DFT results

| Compound | Case | Method | Remark | Result |
|---|---|---|---|---|
| single gas-phase pair of neutral Ni and Se atoms | lowest state found, classical two-body scattering using the repulsive portion of V(R), COM collision energy | scalar-relativistic Hartree-Fock | not checked against measurements | diffusion cross-section Q⁽¹⁾ at E = 100 eV 3.66 Å²; diffusion cross-section Q⁽¹⁾ at E = 300 eV 2.32 Å²; diffusion cross-section Q⁽¹⁾ at E = 1000 eV 1.27 Å²; diffusion cross-section Q⁽¹⁾ at E = 3000 eV 0.646 Å² |
| an isolated pair of neutral O and Ir atoms | lowest electronic state found, classical scattering by the repulsive part of the potential, by centre-of-mass energy | scalar-relativistic MP2 | not checked against measurements | diffusion cross-section Q⁽¹⁾ at E = 100 eV 2.75 Å²; diffusion cross-section Q⁽¹⁾ at E = 300 eV 1.75 Å²; diffusion cross-section Q⁽¹⁾ at E = 1000 eV 0.943 Å²; diffusion cross-section Q⁽¹⁾ at E = 3000 eV 0.460 Å² |
| single gas-phase pair of neutral He and Be atoms | lowest state found, classical two-body scattering using the repulsive portion of V(R), COM collision energy | scalar-relativistic CCSD(T) | not checked against measurements | diffusion cross-section Q⁽¹⁾ at E = 100 eV 0.545 Å²; diffusion cross-section Q⁽¹⁾ at E = 300 eV 0.187 Å²; diffusion cross-section Q⁽¹⁾ at E = 1000 eV 0.0422 Å² |
| single gas-phase pair of neutral He and Mg atoms | lowest state found, classical two-body scattering using the repulsive portion of V(R), COM collision energy | scalar-relativistic MP2 | not checked against measurements | diffusion cross-section Q⁽¹⁾ at E = 100 eV 1.08 Å²; diffusion cross-section Q⁽¹⁾ at E = 300 eV 0.408 Å²; diffusion cross-section Q⁽¹⁾ at E = 1000 eV 0.122 Å²; diffusion cross-section Q⁽¹⁾ at E = 3000 eV 0.0347 Å² |
| single gas-phase pair of neutral Cl and Ir atoms | lowest state found, classical two-body scattering using the repulsive portion of V(R), COM collision energy | scalar-relativistic MP2 | not checked against measurements | diffusion cross-section Q⁽¹⁾ at E = 100 eV 4.00 Å²; diffusion cross-section Q⁽¹⁾ at E = 300 eV 2.58 Å²; diffusion cross-section Q⁽¹⁾ at E = 1000 eV 1.41 Å²; diffusion cross-section Q⁽¹⁾ at E = 3000 eV 0.727 Å² |
| single gas-phase pair of neutral Co and Nb atoms | lowest state found, classical two-body scattering using the repulsive portion of V(R), COM collision energy | scalar-relativistic CCSD(T) | not checked against measurements; less sure, as one determinant describes the pair poorly | diffusion cross-section Q⁽¹⁾ at E = 100 eV 3.57 Å²; diffusion cross-section Q⁽¹⁾ at E = 300 eV 2.33 Å²; diffusion cross-section Q⁽¹⁾ at E = 1000 eV 1.35 Å²; diffusion cross-section Q⁽¹⁾ at E = 3000 eV 0.719 Å² |
| single gas-phase pair of neutral Ta and Re atoms | lowest state found, classical two-body scattering using the repulsive portion of V(R), COM collision energy | scalar-relativistic ωB97M-V | not checked against measurements | diffusion cross-section Q⁽¹⁾ at E = 100 eV 4.94 Å²; diffusion cross-section Q⁽¹⁾ at E = 300 eV 3.43 Å²; diffusion cross-section Q⁽¹⁾ at E = 1000 eV 2.11 Å²; diffusion cross-section Q⁽¹⁾ at E = 3000 eV 1.26 Å² |
| single gas-phase pair of neutral P and W atoms | lowest state found, classical two-body scattering using the repulsive portion of V(R), COM collision energy | scalar-relativistic LDA | not checked against measurements | diffusion cross-section Q⁽¹⁾ at E = 100 eV 3.92 Å²; diffusion cross-section Q⁽¹⁾ at E = 300 eV 2.44 Å²; diffusion cross-section Q⁽¹⁾ at E = 1000 eV 1.28 Å²; diffusion cross-section Q⁽¹⁾ at E = 3000 eV 0.659 Å² |
| single gas-phase pair of neutral B and Hf atoms | lowest state found, classical two-body scattering using the repulsive portion of V(R), COM collision energy | scalar-relativistic PBE0 | not checked against measurements | diffusion cross-section Q⁽¹⁾ at E = 100 eV 2.48 Å²; diffusion cross-section Q⁽¹⁾ at E = 300 eV 1.45 Å²; diffusion cross-section Q⁽¹⁾ at E = 1000 eV 0.698 Å²; diffusion cross-section Q⁽¹⁾ at E = 3000 eV 0.318 Å² |
| an isolated pair of neutral F and Ti atoms | lowest electronic state found, classical scattering by the repulsive part of the potential, by centre-of-mass energy | scalar-relativistic ωB97M-V | not checked against measurements | diffusion cross-section Q⁽¹⁾ at E = 100 eV 2.17 Å²; diffusion cross-section Q⁽¹⁾ at E = 300 eV 1.26 Å²; diffusion cross-section Q⁽¹⁾ at E = 1000 eV 0.615 Å²; diffusion cross-section Q⁽¹⁾ at E = 3000 eV 0.255 Å² |
| single gas-phase pair of neutral Rh and La atoms | lowest state found, classical two-body scattering using the repulsive portion of V(R), COM collision energy | scalar-relativistic PBE0 | not checked against measurements | diffusion cross-section Q⁽¹⁾ at E = 100 eV 4.94 Å²; diffusion cross-section Q⁽¹⁾ at E = 300 eV 3.40 Å²; diffusion cross-section Q⁽¹⁾ at E = 1000 eV 1.99 Å²; diffusion cross-section Q⁽¹⁾ at E = 3000 eV 1.08 Å² |
| an isolated pair of neutral He and Si atoms | lowest electronic state found, classical scattering by the repulsive part of the potential, by centre-of-mass energy | scalar-relativistic CCSD(T) | not checked against measurements | diffusion cross-section Q⁽¹⁾ at E = 100 eV 1.11 Å²; diffusion cross-section Q⁽¹⁾ at E = 300 eV 0.485 Å²; diffusion cross-section Q⁽¹⁾ at E = 1000 eV 0.144 Å²; diffusion cross-section Q⁽¹⁾ at E = 3000 eV 0.0414 Å² |
| single gas-phase pair of neutral Ge and Tc atoms | lowest state found, classical two-body scattering using the repulsive portion of V(R), COM collision energy | scalar-relativistic ωB97M-V | not checked against measurements | diffusion cross-section Q⁽¹⁾ at E = 100 eV 4.34 Å²; diffusion cross-section Q⁽¹⁾ at E = 300 eV 2.72 Å²; diffusion cross-section Q⁽¹⁾ at E = 1000 eV 1.47 Å²; diffusion cross-section Q⁽¹⁾ at E = 3000 eV 0.797 Å² |
| single gas-phase pair of neutral Ir and Tl atoms | lowest state found, classical two-body scattering using the repulsive portion of V(R), COM collision energy | scalar-relativistic LDA | not checked against measurements | diffusion cross-section Q⁽¹⁾ at E = 100 eV 5.85 Å²; diffusion cross-section Q⁽¹⁾ at E = 300 eV 3.93 Å²; diffusion cross-section Q⁽¹⁾ at E = 1000 eV 2.33 Å²; diffusion cross-section Q⁽¹⁾ at E = 3000 eV 1.36 Å² |
| single gas-phase pair of neutral Ca and Hf atoms | lowest state found, classical two-body scattering using the repulsive portion of V(R), COM collision energy | scalar-relativistic PBE0 | not checked against measurements | diffusion cross-section Q⁽¹⁾ at E = 100 eV 4.26 Å²; diffusion cross-section Q⁽¹⁾ at E = 300 eV 2.62 Å²; diffusion cross-section Q⁽¹⁾ at E = 1000 eV 1.43 Å²; diffusion cross-section Q⁽¹⁾ at E = 3000 eV 0.746 Å² |
| single gas-phase pair of neutral Mg and Br atoms | lowest state found, classical two-body scattering using the repulsive portion of V(R), COM collision energy | scalar-relativistic PBE0 | not checked against measurements | diffusion cross-section Q⁽¹⁾ at E = 100 eV 3.35 Å² |